Computed values

B1 MgO, complex of a vacancy on the oxygen sublattice and an aluminum dopant on a magnesium site (V(O)–Al(Mg)), defect charge of +1 by DFT (r2SCAN) (remark: such values missed their lab check, which had only other elements; the frozen core may make Mg's shifts 10 to 20% too large) -> initial-state Mg 2p binding-energy shift from the perfect crystal (mean over 4 atoms 2.4 Å from the defect's centre) 0.41 eV, initial-state Mg 2p binding-energy shift from the perfect crystal (one atom 3.2 Å from the defect's centre) 0.37 eV, initial-state Mg 2p binding-energy shift from the perfect crystal (mean over 3 atoms 4.4 Å from the defect's centre) 0.46 eV